Simulation summary

cesium potassium tin chloride (CsKSnCl₆) (F4̄3m, no. 216), (1 1 0)-oriented surface, 11.1 Å film by MACE-MPA-0 (machine-learned potential) -> surface energy 0.07 J/m²
alpha-zirconium (112̄0), 6.5 Å film by MEAM (force field) -> surface energy 2.35 J/m²; vs measured: Zr (α (hcp), P63/mmc): mean surface energy 1.9 J/m²
ilmenite-type zinc metatitanate (0001), 4.6 Å film by MACE-MPA-0 (machine-learned potential) -> surface energy 0.68 J/m²
ordered Ta₀.₅Nb₀.₅P (1 0 0) (Imm2, no. 44), 8.3 Å film by DFT-PBEsol -> surface energy 3.06 J/m²
ordered MgS₀.₅Se₀.₅ (112̄0) (R3̄m, no. 166), 7.5 Å film by DFT-PBE (remark: doubtful: it includes the strain energy of another functional's geometry) -> surface energy 0.70 J/m²
rock-salt TiN (Fm-3m), (001) surface, 10.4 Å film by DFT (LDA) -> surface energy 1.69 J/m²
thallium indium diselenide (1 0 1) (I4/mcm, no. 140), 5.1 Å film by DFT (LDA) -> surface energy 0.31 J/m²
ordered In₀.₅Ga₀.₅As₀.₅Sb₀.₅ (112̄0) (P3m1, no. 156), 6.4 Å film by DFT-PBEsol (remark: doubtful: it includes the strain energy of another functional's geometry) -> surface energy 0.38 J/m²